First-principles data

When C8H2Cl5N [P21/m] is calculated with r2SCAN+rVV10, the ⟨V$_{Bader}$⟩(C) is 8.9 Å3, the ⟨V$_{Bader}$⟩(H) is 6.4 Å3, the ⟨V$_{Bader}$⟩(N) is 15.6 Å3 and the ⟨V$_{Bader}$⟩(Cl) is 29.5 Å3. When SrPd$_{8}$Ga$_{4}$ [#139] is calculated with r²SCAN, the ⟨V$_{Bader}$⟩(Sr) is 16.4 Å3, the ⟨V$_{Bader}$⟩(Pd) is 17.8 Å3 and the ⟨V$_{Bader}$⟩(Ga) is 12.7 Å3. We ran r²SCAN on Ti$_{2}$WRh$_{9}$ [#123] and found that its ⟨V$_{Bader}$⟩(Ti) is 9.0 Å3, its ⟨V$_{Bader}$⟩(W) is 12.8 Å3 and its ⟨V$_{Bader}$⟩(Rh) is 15.2 Å3. When VCuSb [#129] is calculated with r²SCAN, the ⟨V$_{Bader}$⟩(V) is 11.5 Å3, the ⟨V$_{Bader}$⟩(Cu) is 14.2 Å3 and the ⟨V$_{Bader}$⟩(Sb) is 24.3 Å3. We ran r²SCAN on MgPd6Pt [P4/mmm] and found that its ⟨V$_{Bader}$⟩(Mg) is 5.3 Å3, its ⟨V$_{Bader}$⟩(Pd) is 16.4 Å3 and its ⟨V$_{Bader}$⟩(Pt) is 17.0 Å3. When GdFeSi [#129] is calculated with r²SCAN, the ⟨V$_{Bader}$⟩(Gd) is 20.1 Å3, the ⟨V$_{Bader}$⟩(Fe) is 13.4 Å3 and the ⟨V$_{Bader}$⟩(Si) is 21.9 Å3. We ran r²SCAN on La$_{5}$Ga$_{3}$ [#130] and found that its ⟨V$_{Bader}$⟩(La) is 28.6 Å3 and its ⟨V$_{Bader}$⟩(Ga) is 32.4 Å3. When C$_{11}$H$_{11}$N$_{5}$O$_{7}$ [#2] is calculated with r2SCAN+rVV10, the ⟨V$_{Bader}$⟩(C) is 8.9 Å3, the ⟨V$_{Bader}$⟩(H) is 5.7 Å3, the ⟨V$_{Bader}$⟩(O) is 16.1 Å3 and the ⟨V$_{Bader}$⟩(N) is 8.6 Å3. When Sc$_{2}$Ir$_{5}$Sb [#55] is calculated with r²SCAN, the ⟨V$_{Bader}$⟩(Sc) is 8.9 Å3, the ⟨V$_{Bader}$⟩(Ir) is 18.3 Å3 and the ⟨V$_{Bader}$⟩(Sb) is 16.5 Å3. When LaPdCuGe2 [P4/nmm] is calculated with r²SCAN, the ⟨V$_{Bader}$⟩(La) is 21.6 Å3, the ⟨V$_{Bader}$⟩(Pd) is 20.3 Å3, the ⟨V$_{Bader}$⟩(Cu) is 15.2 Å3 and the ⟨V$_{Bader}$⟩(Ge) is 18.7 Å3. We ran r2SCAN+rVV10 on PdPt$_{3}$Se$_{8}$ [#166] and found that its ⟨V$_{Bader}$⟩(Pd) is 15.5 Å3, its ⟨V$_{Bader}$⟩(Pt) is 17.5 Å3 and its ⟨V$_{Bader}$⟩(Se) is 25.3 Å3. When Co$_{2}$Ni [#71] is calculated with r²SCAN, the ⟨V$_{Bader}$⟩(Co) is 10.6 Å3 and the ⟨V$_{Bader}$⟩(Ni) is 10.8 Å3. When CaNi9Si3 [C2/m] is calculated with r²SCAN, the ⟨V$_{Bader}$⟩(Ca) is 11.3 Å3, the ⟨V$_{Bader}$⟩(Ni) is 11.9 Å3 and the ⟨V$_{Bader}$⟩(Si) is 11.5 Å3. When Fe$_{3}$NiPt$_{4}$ [#51] is calculated with r²SCAN, the ⟨V$_{Bader}$⟩(Fe) is 9.9 Å3, the ⟨V$_{Bader}$⟩(Ni) is 10.4 Å3 and the ⟨V$_{Bader}$⟩(Pt) is 17.4 Å3. When ScAgBi$_{2}$ [#129] is calculated with r2SCAN+rVV10, the ⟨V$_{Bader}$⟩(Sc) is 13.5 Å3, the ⟨V$_{Bader}$⟩(Ag) is 21.3 Å3 and the ⟨V$_{Bader}$⟩(Bi) is 31.1 Å3. When Ce2Rh2Ga [P-1] is calculated with r²SCAN, the ⟨V$_{Bader}$⟩(Ce) is 20.4 Å3, the ⟨V$_{Bader}$⟩(Rh) is 21.5 Å3 and the ⟨V$_{Bader}$⟩(Ga) is 18.5 Å3.